r2SCAN+rVV10 predicts that intermetallic LiBa3Pb3 (C2/m) has a density of 6.63 g/cm³, an energy above competing phases of 11 meV/atom, a cohesive energy of 3.22 eV/atom and a states at Fermi level of 0.39 per eV per atom.
a search for hops corrected in HSE06 (with a learned potential, which alone relaxed some or all structures) gives SrSiN2 (P21/c) (ion: Li, by: interstitial, directions: 1) a migration barrier for interstitial Li along the easiest path, by HSE06 of 0.333 eV.
HSE06 with spin-orbit coupling where it matters, at 300 K gives CdCu2GeTe2Se2 (C2) a density-of-states mass of the holes in HSE06 of 0.44 mₑ.
r2SCAN+rVV10 predicts that the (102) surface of Ga4PbSb2Te (I-42m) has a surface energy of 0.6 J/m2.